[r²SCAN+rVV10] α-cristobalite SiO2(101) with 4.9 single silanols per nm², band of the antisymmetric C-H stretch of CH3 bonded to N (the lower in wavenumber of 2 such; 3 modes per cell) at the reacting site after the step O-Hf(C5H5)(NMe2)2* → O-HfH(C5H5)(NMe2)* + MeN=CH2 (earlier: HfCp(NMe2)3 binds at O-H and loses NMe2 as HNMe2), 1.6 nm² cell (remark: not checked against measurements; the product may have lower forms): out-of-plane IR intensity per cell = 4.2 km/mol
[PBEsol] fully passivated Si(100)-2×1 with one OH on each dimer atom along one side of the row and one H on each along the other, band of the bend of OH bonded to Si (3 modes per cell) at the reacting site before the step O-H* + HfCl4 → O-HfCl3* + HCl, 1.2 nm² cell (remark: not checked against measurements; rough, from few k-points): sum of the two in-plane components of the infrared intensity per cell = 370 km/mol
[r²SCAN+rVV10] (0001)-oriented β-Si3N4 with 6.0 NH2 and 6.0 NH surface species per nm², band of the wag of NH2 bonded to Hf and Si (the 2nd highest in wavenumber of 3 such; one mode per cell) at the reacting site before the step N-HfCl3* + NH3 → N-HfCl2(NH2)* + HCl (earlier: HfCl4 binds at N-H and loses Cl as HCl), 1.5 nm² cell (remark: not checked against measurements): out-of-plane IR intensity per cell = 33 km/mol